hybrid DFT (HSE06) gives Ir1 Rb1 S2 (R3m, rhombohedral) a highest Γ-point phonon frequency of the simulation cell of 372.8 cm-1.
hybrid DFT (HSE06) predicts that Ga4 Nb3 Ni4 Ta1 (P4̄3m, cubic) has a highest Γ-point phonon frequency of the simulation cell of 277.6 cm-1 and a ΔH_mix relative to TaNiGa (F4̄3m) and NbNiGa (F4̄3m) of -0.187 meV/atom.
hybrid DFT (HSE06) gives S2 Se2 Sn1 Zn2 (C2, monoclinic) a highest Γ-point phonon frequency of the simulation cell of 342.9 cm-1 and a ΔH_mix relative to Zn₂SnSe₄ (I4̄2m) and Zn₂SnS₄ (I4̄2m) of 3.870 meV/atom.
HISS gives Al1 N2 Sc1 (Cmmm, orthorhombic) a highest Γ-point phonon frequency of the simulation cell of 826.7 cm-1.
DFT (PBEsol) predicts that ZnCdS2 (Pmc21) has a highest Γ-point phonon frequency of the simulation cell of 323.9 cm-1 and a ΔH_mix relative to CdS (P63mc) and ZnS (P63mc) of 10.10 meV/atom.
DFT (r2SCAN) gives Br1 Cl5 Fr2 Mn2 (Amm2, orthorhombic) (remark: not the ground state) a highest Γ-point phonon frequency of the simulation cell of 269.1 cm-1, a maximum local spin moment of 4.555 Bohr magnetons and a ΔH_mix relative to FrMnCl₃ (P63/mmc) and FrMnBr₃ (P63/mmc) of 2.246 meV/atom.
DFT (PBEsol) gives O4 Sn1 Ti1 (Cmmm, orthorhombic) a highest Γ-point phonon frequency of the simulation cell of 761.0 cm-1.
DFT (r2SCAN) predicts that Ge3 O8 Sn1 (Immm, orthorhombic) has a highest Γ-point phonon frequency of the simulation cell of 855.2 cm-1 and a ΔH_mix relative to GeO₂ (P42/mnm) and SnO₂ (P42/mnm) of 42.49 meV/atom.
DFT (PBEsol) predicts that Mg2 S1 Se3 Zn2 (C2, monoclinic) has a highest Γ-point phonon frequency of the simulation cell of 325.7 cm-1 and a ΔH_mix relative to MgZnSe₂ (I4̄2d) and MgZnS₂ (I4̄2d) of 3.612 meV/atom.
DFT (r2SCAN) gives cobalt aluminide (P2₁3, cubic) a highest Γ-point phonon frequency of the simulation cell of 425.6 cm-1.
DFT (r2SCAN) predicts that MgIn2S4 (I-4) has a highest Γ-point phonon frequency of the simulation cell of 350.8 cm-1.
DFT (PBEsol) predicts that wurtzite magnesium sulfide has a highest Γ-point phonon frequency of the simulation cell of 338.6 cm-1.
DFT (LDA) predicts that Al4 As1 Sb3 (Pm3̄m, cubic) has a highest Γ-point phonon frequency of the simulation cell of 238.9 cm-1.
PET-MAD-S 1.6 (machine-learned potential) predicts that Rb2In4IClBr4 (Cmmm) has a highest Γ-point phonon frequency of the simulation cell of 137.3 cm-1.
r2SCAN+D3(BJ) gives In1 Sb1 Se1 Te2 (P2₁/m, monoclinic) a highest Γ-point phonon frequency of the simulation cell of 215.9 cm-1.
PET-OMAD-S (machine-learned potential) gives Ge1 Nb2 Sc2 Sn1 (Imma, orthorhombic) a highest Γ-point phonon frequency of the simulation cell of 260.5 cm-1.
r2SCAN+D3(BJ)-ATM predicts that indium germanate (Fd3̄m, cubic) has a highest Γ-point phonon frequency of the simulation cell of 823.7 cm-1.
hybrid DFT (HSE06) gives ZnCdSSe (Cm) a highest Γ-point phonon frequency of the simulation cell of 293.7 cm-1 and a ΔH_mix relative to Cd₂SSe (Cm) and Zn₂SSe (Cm) of 9.911 meV/atom.
PET-OMat-S (machine-learned potential) predicts that Ag1 Ga1 Zr4 (I422, tetragonal) has a highest Γ-point phonon frequency of the simulation cell of 232.1 cm-1.
DFT (r2SCAN) predicts that Fe10 Ge1 Si1 (C2/m, monoclinic) (remark: doubtful) has a highest Γ-point phonon frequency of the simulation cell of 343.7 cm-1 and a ΔH_mix relative to Fe₅Si (P3̄m1) and Fe₅Ge (P3̄m1) of 1.490 meV/atom.
DFT (r2SCAN) gives Ge1 Si6 Sn1 (Pm, monoclinic) a highest Γ-point phonon frequency of the simulation cell of 499.4 cm-1 and a ΔH_mix relative to GeSi₃ (Pmm2) and SnSi₃ (Pmm2) of 9.356 meV/atom.
PET-OMat-S+D3(BJ) (machine-learned potential) gives Hf2Cl4IBr3 (P1) a highest Γ-point phonon frequency of the simulation cell of 290.8 cm-1 and a ΔH_mix relative to HfCl₂Br₂ (P2/c) and HfCl₂I₂ (P2/c) of 1.611 meV/atom.
DFT (r2SCAN) gives Na2 Pd1 Se2 (Cmc2₁, orthorhombic) a highest Γ-point phonon frequency of the simulation cell of 236.7 cm-1.
MACE-MPA-0 (machine-learned potential) gives Lu2AgO2 (I4/mmm) a highest Γ-point phonon frequency of the simulation cell of 530.4 cm-1.